According to HSE, cadmium aluminum chromium sulfide (CdAlCrS<sub>4</sub>) in Imma has a largest local spin magnetic moment μ<sub>spin</sub> of 2.864 μ_B.
At the r²SCAN level, Ta substituting for Zr (site 2 of 2) in HfZrH4 in Imma (1 in 4) shows a DOS within ~0.4 eV of E<sub>F</sub> of 0.248 states/eV per atom.
According to LDA, a (110) slab of Sn (with a thickness of about 10 Å) has a DOS within ~0.2 eV of E<sub>F</sub> of 0.554 states/eV per atom.
According to GGA-PBE, the (100) facet of Fe<sub>3</sub>Co<sub>2</sub>Ni intermetallic in Cmmm (7.8 Å thick film) has a DOS within ~0.2 eV of E<sub>F</sub> of 0.948 states/eV per atom, an electron spin polarization in an energy window around E<sub>F</sub> of -67.98 % and a largest local spin magnetic moment μ<sub>spin</sub> of 2.962 μ_B.
At the PBE+D3(BJ) level, a 2D sheet of calcium cadmium bromide (CaCdBr<sub>4</sub>) in C2/m (1L) shows a cleavage energy E<sub>cl</sub> of 0.19 J m⁻².
According to GGA-PBEsol, AlGaNAs in P3m1 has a formation energy of -0.36 eV atom⁻¹.
According to GGA-PBE, the C<sub>Ge</sub> defect (next to 3 Ge and 1 Si) in SiGe in P3m1 (substituted fraction x = 1/27) has a lattice constant a of 3.942 angstrom, a unit-cell parameter c of 9.620 angstrom, a ⟨d⟩ from the doped site to its 4 NNs of 2.079 angstrom and a volume change per atom of -2.341 %.
According to WC, tetragonal Zr<sub>2</sub>Cu has a calculated band gap E<sub>g</sub> of 0.00 eV. In the lab, Zr2Cu (I4/mmm) shows a band gap of 0 eV (a metal, no gap).
According to GGA-PBEsol, S substituting for Cl in a sheet of YLuCl6 (1 in 24) has a total spin magnetic moment of the cell of 1 μ_B and a largest local spin magnetic moment μ<sub>spin</sub> of 0.615 μ_B.
At the GGA-PBE level, the (110) fcc Co surface (10.0 Å thick film) shows a net magnetization of 1.69 μB per atom.
According to GGA-PBE, MgCdZnO3 in P3m1 (remark: doubtful) has a mean high-frequency relative permittivity of 5.151.
According to PET-OMat-S (machine-learned potential), a neutral Ti vacancy in TiSi in Cmmm (32-atom cell, Si-rich) has a formation energy of 0.40 eV.
According to PBE+D3(BJ), the Sb<sub>Mo</sub> defect (site 1 of 3) in Mo<sub>3</sub>WS<sub>5</sub>Se<sub>3</sub> in Cm (substituted fraction x = 1/6) has a lattice constant a of 25.11 angstrom, a lattice constant b of 3.274 angstrom, a unit-cell parameter c of 5.670 angstrom, a ⟨d⟩ from the doped site to its 6 NNs of 2.606 angstrom and a volume change per atom of 3.826 %.
At the PBE+D3(BJ) level, In<sub>6</sub>Se<sub>5</sub>S in Cm shows a mean atomic volume of 28.8 A^3/atom.
At the GGA-PBE level, the (010) HgPb<sub>3</sub>SeTe<sub>3</sub> surface in Amm2 (18.2 Å thick film) shows an EA of 3.84 eV.
At the WC level, the (11-20) facet of strontium gallium hydride (SrGa<sub>2</sub>H<sub>2</sub>) in P-3m1 (8.9 Å thick film) shows a workfunction of 3.41 eV.